First-principles data

rutile germanium(IV) oxide [P4₂/mnm, #136], V_{Ge}-Si_{Ge} associate, charge -3, spin 1/2, about C1 symmetry, nucleus: Si with 6 O at 1.76 to 1.81 Å, part of the defect, 1.8 Å from the atom with the most spin by DFT-HSE06 (remark: the isotropic part lacks core polarization) → eigenvalue of A(²⁹Si) closest to zero 22.9 MHz, ²⁹Si principal hyperfine coupling constant (intermediate in magnitude) 24.9 MHz, ²⁹Si principal hyperfine coupling constant of largest magnitude 25.7 MHz
α-quartz silicon(IV) oxide, Hᵢ-S_{O} associate, charge 0, spin 1/2, about C1 symmetry, nucleus: Si with 3 O at 1.60 to 1.61 Å and 1 S at 2.09 Å, 2.64 Å from the atom with the most spin by DFT-HSE06 (remark: this charge is never the stable one; the isotropic part lacks core polarization) → eigenvalue of A(²⁹Si) closest to zero -9.97 MHz, ²⁹Si principal hyperfine coupling constant (intermediate in magnitude) -10.1 MHz, ²⁹Si principal hyperfine coupling constant of largest magnitude -14.3 MHz
zircon (ZrSiO₄), N_{O}-La_{Zr} associate, charge 0, spin 1, about Cs symmetry, nucleus: Si with 3 O at 1.58 to 1.60 Å and 1 N at 1.79 Å, 1.79 Å from the atom with the most spin by DFT-HSE06 (remark: the ground state is unsure; the isotropic part lacks core polarization) → eigenvalue of A(²⁹Si) closest to zero 23.8 MHz, ²⁹Si principal hyperfine coupling constant (intermediate in magnitude) 24.8 MHz, ²⁹Si principal hyperfine coupling constant of largest magnitude 24.9 MHz
elemental silicon-I, Bi_{Si}, charge 0, spin 1/2, about Td symmetry, nucleus: Si with 4 Si at 2.36 Å, 6.8 Å from the atom with the most spin, mean of 4 alike by DFT-HSE06 (remark: the cell is far too small for this state; the isotropic part lacks core polarization) → eigenvalue of A(²⁹Si) closest to zero -6.33 MHz, ²⁹Si principal hyperfine coupling constant (intermediate in magnitude) -6.33 MHz, ²⁹Si principal hyperfine coupling constant of largest magnitude -6.71 MHz
h-boron nitride, V_{B}-Si_{B} associate, at the measured lattice, charge -1, spin 1/2, about C1 symmetry, nucleus: Si with 4 N at 1.64 to 1.92 Å, part of the defect, 4.01 Å from the atom with the most spin by DFT-HSE06 (remark: the isotropic part lacks core polarization) → eigenvalue of A(²⁹Si) closest to zero 0.17 MHz, ²⁹Si principal hyperfine coupling constant (intermediate in magnitude) 0.24 MHz, ²⁹Si principal hyperfine coupling constant of largest magnitude 1.15 MHz
β-Si3N4 [P63/m], Re on Si's site, charge +1, spin 1, about Cs symmetry, nucleus: Si with 4 N at 1.73 to 1.76 Å, 3.25 Å from the atom with the most spin, mean of 2 alike by DFT-HSE06 (remark: the isotropic part lacks core polarization) → eigenvalue of A(²⁹Si) closest to zero -13.3 MHz, ²⁹Si principal hyperfine coupling constant (intermediate in magnitude) -13.5 MHz, ²⁹Si principal hyperfine coupling constant of largest magnitude -17.5 MHz
monoclinic zirconium(IV) oxide [P2₁/c, #14], Si_{Zr}-Ge_{Zr} associate, charge +1, spin 1/2, about C1 symmetry, nucleus: Si with 4 O at 1.64 to 1.68 Å, part of the defect, 2.84 Å from the atom with the most spin by DFT-HSE06 (remark: the isotropic part lacks core polarization) → eigenvalue of A(²⁹Si) closest to zero 17.4 MHz, ²⁹Si principal hyperfine coupling constant (intermediate in magnitude) 18.1 MHz, ²⁹Si principal hyperfine coupling constant of largest magnitude 19.8 MHz
4H-carborundum, Mg_{Si}-Be_{Si} associate, 4H polytype, charge -1, spin 1/2, on the hexagonal site of Si and the hexagonal site of Si, about C1 symmetry, nucleus: Si with 4 C at 1.84 to 1.91 Å, 1.87 Å from the atom with the most spin by DFT-HSE06 (remark: may be spin-contaminated; the isotropic part lacks core polarization) → eigenvalue of A(²⁹Si) closest to zero 27.8 MHz, ²⁹Si principal hyperfine coupling constant (intermediate in magnitude) 33.3 MHz, ²⁹Si principal hyperfine coupling constant of largest magnitude 35.4 MHz